Compound; Case; Functional; Remark; Result
free-standing Hf₀.₅Zr₀.₅O₂ slab (parent phase: polar orthorhombic Pca21, orientation: (111), cation layers: 2); [001] polar axis, Hf and Zr on alternating atomic planes, H₂O adsorbed on both surfaces at 4 per 45 Å² each; r²SCAN+rVV10; "the same calculation in HSE06 missed its lab check; some molecules are loosely bound and turn easily; sensitive to the arrangement of H; the k-mesh can miss a band edge"; "ionization energy (IE) from the bulk VBM at the face with positive polarization charge 5.72 eV; bulk-based ionization potential (IP) of the negative polar face 6.03 eV"
a free-standing (111) film of 5 cation layers cut from cubic P-43m HfO2; at -1.5% biaxial strain, bare, held to its symmetry; r²SCAN+rVV10; "not checked against measurements; keeps its phase only while its symmetry is held; the k-mesh can miss a band edge"; "ionization energy (IE) of the surface toward which the polarization points 7.22 eV; ionization potential of the negatively polarized surface 7.30 eV; electron affinity (positive polarization face) 2.68 eV; electron affinity of the negative polar surface 2.76 eV; calculated bandgap (counting any surface states) 4.54 eV"
free-standing (001) slab of monoclinic (P21/c) ZrO₂ with 6 cation layers; 2 F in place of one O, substitution density 2 per 27 Å² on each surface; one-shot HSE06 on r²SCAN+rVV10 orbitals and geometries; "this method missed its lab check; the k-mesh can miss a band edge"; mean bulk-based ionization potential (IP) of the top and bottom surfaces 10.06 eV